Calculated properties

formula; space group; functional; effective mass of electrons [m0]
CsBr3; R-3m; hybrid DFT (HSE06); 1.10